Calculated properties

Hg2Te2Se3S (space group Cm), -1.5% biaxial strain in the (001) plane; rVV10; energy relative to the unstrained cell: 3.859 meV/atom; mean in-plane stress, positive in tension: -1.514 GPa
Zn2Cu3Ge (space group R-3m); PET-OMat-S (machine-learned potential); bulk modulus: 106 GPa
Hg3ZnSeTe3 (space group Pmm2); PET-OMAD-S (machine-learned potential) (remark: without LO-TO splitting); top optical phonon: 180 cm-1
Rb2AgNbO4 (space group I-4); MACE-MPA-0 (machine-learned potential); energy of formation: -1.9 eV/atom